hydroxylated m-ZrO$_{2}$($\bar{1}$11), bridging OH coverage 4.5 nm⁻², HfCl4 adsorbed on a full inhibitor layer of acetylacetone (enol) (bound by Hacac + OH* → C5H7O2* + H2O; 3.0 per nm²), less one molecule per cell,, in-plane cell area 1.33 nm² by ωB97M-V//r2SCAN+rVV10 (remark: not checked against measurements; the reference layer relaxed to a lower form) => adsorption energy for molecular (undissociated) adsorption, negative if favourable -2.29 eV
amorphous oxide with a metal composition of In:Ga:Zn = 3:2:1, Ga atom (with a share of the trapped electrons; neighbours O at 1.85, 1.89 and 1.92 Å; nearest metal In at 2.69 Å; 1.4 Å from the defect) at an O vacancy (charge 0; the missing O was bonded to 3 In and 1 Ga; nearest metals Ga at 1.4 Å, In at 1.8 Å, In at 2.3 Å, In at 2.9 Å and Ga at 3.7 Å) by r2SCAN (remark: a learned potential made the glass; the structure isn't a minimum in HSE06) => change in s-orbital occupation in the atomic sphere relative to the same atom in the defect-free structure 0.08
gaseous InHI⁻, singlet, anion of: hydridoiodoindium by ωB97X-D3(BJ) => In–H separation 1.872 Å, In–I separation 2.894 Å, θ_H-In-I 93 °
reaction H$_{2}$O$_{2}$ + Si(OH)(SiH$_{3}$)$_{3}$ → Si(OH)(OOH)(SiH$_{3}$)$_{2}$ + SiH$_{4}$ in aqueous solution, undissociated species, c = 1 mol/L, pure H2O as implicit solvent only by r2SCAN-D4/SMD//B3LYP-D4 (remark: checked against only a few measurements) => Gibbs free energy of reaction at 25 °C -78.1 kJ mol⁻¹
gaseous SiF2ClI, name: chlorodifluoroiodosilane by B2GP-PLYP-D3(BJ)//ωB97X-D3(BJ) (remark: not checked against measurements) => EA (adiabatic) 0.94 eV, vertical detachment energy of the anion 2.70 eV
AlMe3 adsorbed on hydroxylated bixbyite In2O3(111), with 3.4 bridging OH per nm², coverage 0.56 per nm², intact by RPBE-D3//r2SCAN+rVV10 (remark: not checked against measurements; at best metastable, as a reacted form is lower in r2SCAN+rVV10) => energy of adsorption from one-half of an isolated hexamethyldialuminum molecule -1.18 eV
amorphous InGaZnO$_{4}$ with a low mass density of 5.24 g cm⁻³, In atom (bonded to 5 O; 3.92 Å from the defect) at an O vacancy (charge +2; the missing O was bonded to 2 Ga and 1 Zn; nearest metals Zn at 2.3 Å, Ga at 2.5 Å, Ga at 2.7 Å, In at 3.3 Å and Ga at 3.8 Å) by r2SCAN (remark: such values missed their lab check, which had only other elements; a learned potential made the glass; includes a lasting rearrangement of the glass) => ¹¹⁵In nuclear quadrupole coupling constant (C_Q) 272 MHz, electric-field-gradient (EFG) asymmetry η 0.37
amorphous HfO$_{2}$ surface with an OH density of 6.7 nm⁻², reaction O-H* + Ru(EtCp)(dmpd) → O-Ru(EtCp)* + Hdmpd (Ru(EtCp)(dmpd) = (2,4-dimethylpentadienyl)(ethylcyclopentadienyl)ruthenium), supercell area 1.19 nm², p$_{gas}$ = 10 Pa by transition-state theory on r2SCAN+rVV10 (remark: not checked against measurements; one patch of a glass that a learned potential made) => E$_{a}$ for desorption of the gaseous product (Arrhenius, 250 °C) 1.11 eV, log10(A$_{des}$ / s⁻¹) for the gaseous product at 250 °C 20.1, decadic logarithm of the rate constant for release of the gaseous product from the surface in s⁻¹ at 250 °C 9.4
[BOF$_{3}$]²⁻ anion in water, tetrahedral geometry, singlet state by B3LYP-D4/C-PCM with no outer waters => B–F bond distance 1.485 Å, bond distance between boron and the oxo oxygen 1.355 Å
TaN (P-6m2), randomly placed Al atoms on Ta sites, 11.8 per 100 lattice sites, or 24% of the Ta sites by PBEsol => typical spacing from one aluminum atom to the closest other aluminum atom 2.87 Å, typical shortest Al–Ta distance for each Al atom 2.79 Å, typical shortest Al–N distance for each Al atom 2.06 Å, typical spacing from one tantalum atom to the closest other tantalum atom 2.84 Å, typical shortest Ta–N distance for each Ta atom 2.18 Å, typical spacing from one nitrogen atom to the closest other nitrogen atom 2.80 Å
bare W(110), C atom (in C6H15NSi; bonded to 2 H and C, and to 2 W of the surface) of reacted SiH3(NiPr2) (split into C6H16NSi (on W) and H (on W)), coverage 0.88 per nm² by PBEsol ΔSCF on r2SCAN+rVV10 geometries (remark: not checked against measurements; other products may be lower) => E$_{B}$(C 1s) + Φ(adsorbate-free surface) − E$_{B}$(C 1s, C bonded to 3 H and C in SiH$_{3}$(NiPr$_{2}$) gas) -1.23 eV
wurtzite GaN, Ga$_{\mathrm{N}}$ defect, spin-polarized, total moment 2 μB at charge state +2 and 3 μB at charge state +1 by HSE06 (remark: such energies were too low in their lab check) => vertical emission energy for radiative capture of an electron by the defect in charge state +2 1.21 eV, vertical photoionization energy for electron emission from charge state +1 2.62 eV, photon energy of vertical emission on hole capture at charge +1, if radiative 0.59 eV, vertical optical ionization energy, hole to the valence band, initial charge state +2 2.01 eV
polar orthorhombic (Pca21) HfO$_{2}$ with Ce on 6.25% of the cation sites, (111) film, +1% epitaxial strain, one Hf$_{30}$Ce$_{2}$O$_{64}$ SQS supercell by r2SCAN (remark: not checked against measurements) => unit-cell edge length a 5.290 Å, lattice parameter b 5.082 Å, lattice constant c 5.108 Å
a 5-layer stack of WSe2 in AbA BcB CbC BcB CbC stacking, sites lettered from the bottom, anions in capitals by rev-vdW-DF2 with spin-orbit coupling (remark: not checked against measurements) => vacuum-aligned CBM at fractional position 0.56 along Γ→K (top-side vacuum reference) -4.100 eV, contribution of layer 1 from the bottom to the conduction band minimum 21 %, contribution of layer 2 from the bottom to the conduction band minimum 32 %, contribution of layer 3 from the bottom to the conduction band minimum 19 %, contribution of layer 4 from the bottom to the conduction band minimum 23 %, contribution of layer 5 from the bottom to the conduction band minimum 5 %
one Mo atom on free-standing pristine monolayer 1H-MoS2, at 6% biaxial tension by rev-vdW-DF2 on r2SCAN+rVV10 geometries (remark: the same calculation in r2SCAN+rVV10 missed its lab check) => E$_{sheet}$ + E$_{free}$ atom − E$_{sheet}$+atom at the most stable site 4.61 eV
Zr-alloyed anatase TiO$_{2}$ with 1 Zr on the Ti sublattice per 16 formula units, fully relaxed, P$\bar{4}$m2, axes of the ideal anatase cell, a ≤ b by PBEsol on r2SCAN+rVV10 geometries (remark: not checked against measurements) => site-averaged aa component of the O Born effective charge tensor -3.24 e, mean oxygen dynamical effective charge along the b axis -3.24 e, Born effective charge along c averaged over all O ions -2.83 e
Al + Tc system (two neutral atoms in free space), lowest potential curve found, separated-atom asymptote set to zero by scalar-relativistic r2SCAN (remark: not checked against measurements; r2SCAN's free Tc atom has a configuration that isn't the lowest in CCSD(T)) => E$_{int}$ at R = 1.5 Å 9.546 eV, E$_{int}$ at R = 1.6 Å 5.247 eV, E$_{int}$ at R = 1.8 Å 0.428 eV, E$_{int}$ at R = 2 Å -1.627 eV, E$_{int}$ at R = 2.2 Å -2.305 eV
bare Ru(0001) surface, ordered monolayer of the alkyne C8H6 (R-C≡CH → RCC* + ½ H2, R = phenyl), grafting density 3.17 molecules/nm², 1 per simulation cell by rev-vdW-DF2 (remark: this kind of calculation missed its lab check; such changes were mostly too negative) => work function change upon coating -1.16 eV
gaseous TeS2⁺, doublet, rearranged, cation of: tellurium disulfide by ωB97X-D3(BJ) => harmonic vibrational wavenumber (mode 1 of 3, in increasing order) 301 cm⁻¹, harmonic vibrational wavenumber (mode 2 of 3, in increasing order) 366 cm⁻¹, harmonic vibrational wavenumber (mode 3 of 3, in increasing order) 567 cm⁻¹
Nb4N3 (I4/mmm), Co migration by the interstitial mechanism by PBEsol on r2SCAN geometries (remark: not checked against measurements) => migration barrier in all three dimensions 3.88 eV, E$_{sol}$ of Co at the highest saddle point (μ_Co = E$_{bulk}$) 6.12 eV
oxidative addition Ru(CO)$_{4}$(g) + Si$_{2}$H$_{6}$(g) → Ru(SiH$_{3}$)$_{2}$(CO)$_{4}$(g) by transition-state theory with Eckart tunneling on ωB97M-V//ωB97X-D3(BJ) (remark: this method missed its lab check on rates; overstated, as the saddle lies below the reactants; may be far slower at low pressure) => log10 of the bimolecular rate constant in cm³/(molecule·s) at 100 °C (high-pressure limit) -13.3, log10 of the bimolecular rate constant in cm³/(molecule·s) at 200 °C (high-pressure limit) -13.7, log10 of the bimolecular rate constant in cm³/(molecule·s) at 300 °C (high-pressure limit) -13.9, log10 of the bimolecular rate constant in cm³/(molecule·s) at 400 °C (high-pressure limit) -14.0
clean Cu(111) surface, F atom (bonded to Ta; F-Ta 1.88 Å; one of 4 alike) of intact adsorbed TaF5, coverage = 1.14/nm2 by RPBE ΔSCF on r2SCAN+rVV10 geometries (remark: not checked against measurements) => ΔE$_{B}$(F 1s) vs. TaF$_{5}$(g) (F bound to Ta, 1.84 Å from its heavy neighbor) after adding the work function Φ of the adsorbate-free surface -3.86 eV
2H-MoS2 (P63/mmc), interstitial Ta by HSE06 => d$_{min}$(Ta–S), q = +3 2.46 Å, d$_{min}$(Ta–S), q = +2 2.48 Å, d$_{min}$(Ta–S), q = +1 2.46 Å, d$_{min}$(Ta–S), q = -1 2.24 Å
4H-SiC (P63mc), vacancy of C, in its lowest form at each charge by r2SCAN (remark: not checked against measurements) => (2+/+) level relative to the valence band maximum 1.25 eV, pressure coefficient of the (+2/+1) transition level relative to the valence band maximum -6 meV/GPa, linear pressure coefficient of E$_{CBM}$ − ε(+2/+1) 8 meV/GPa
rs-CaO, stress-free, space group Fm-3m by r2SCAN+rVV10 (remark: not checked against measurements) => proportion of the valence band edge derived from oxygen states 0.99, relative contribution of Ca orbitals to the CB edge 0.98
Si–C bond cleavage in the SiC or SiCO cluster model Si(OH)$_{2}$F-CH$_{2}$SiH$_{3}$ by HF in aqueous solution, explicit solvation by 3 further H2O, 1 mol dm⁻³ etchant, associative mechanism as an alternative to the lowest route found by ωB97M-V/SMD//B3LYP-D4 (remark: this method missed its lab check) => Gibbs free energy barrier at 25 °C (largest rise from the reactants or any preceding minimum) 153.3 kJ mol⁻¹
silicon (111) surface, fully hydrogen-terminated with one H per top Si atom, after adsorbing 10.4 H per nm², 1.15 nm² slab cell by r2SCAN+rVV10 (remark: a rebuilt layer, which a real surface needn't reach; this method missed its lab check on level shifts) => vacuum-level shift ΔE$_{vac}$ from the unmodified surface, with the slab-interior potential as reference -0.03 eV
Sc + Ni system (two neutral atoms in free space), in the lowest electronic state located by scalar-relativistic r2SCAN => energy of the HOMO with the atoms 1.8 Å apart -3.47 eV
gas-phase WCl$_{2}$ fragmenting into WCl and atomic chlorine by r2SCAN-D4//ωB97X-D3(BJ) (remark: not checked against measurements; a ground state's spin is unsure) => bond strength (BDE, 0 K) 4.55 eV
Si(nPr)(OMe)3 adsorbed on dried amorphous SiO2, with strained, exposed Si and 1.4 free OH per nm², adsorbed without dissociation, 0.69/nm² by r2SCAN+rVV10 (remark: one small patch, and a learned potential made the glass; the surface is metastable, as it has a lower form) => surface deformation energy 2.43 eV, E(adsorbate in adsorbed geometry) − E(relaxed free adsorbate) 3.08 eV, E$_{int}$ between the deformed adsorbate and surface -7.61 eV, E$_{ads}$,nl (nonlocal dispersion part of the adsorption energy) -0.53 eV
gas-phase RuO$_{2}$Br$_{2}$ fragmenting into RuOBr$_{2}$ and atomic oxygen by PBE0-D3(BJ)//ωB97X-D3(BJ) (remark: not checked against measurements; a ground state's spin is unsure) => bond strength (BDE, 0 K) 3.73 eV
wet chemical oxidation of the Ge-Te bond in GeTe (cluster model GeH$_{2}$(OH)-TeGeH$_{3}$) by aqueous H$_{2}$O$_{2}$, reactants plus 3 explicit H2O, etchant conc. 1 M, multistep oxidative route by LC-ωPBE-D3(BJ)/SMD//B3LYP-D4 (remark: this method missed its lab check; B3LYP-D4 and ωB97M-V disagree, so the saddle may be misplaced) => Gibbs free energy barrier at 25 °C (largest rise from the reactants or any preceding minimum) 142.5 kJ mol⁻¹, log₁₀(k$_{TST}$/s⁻¹) per bond (25 °C, [etchant] = 1 M) -12.2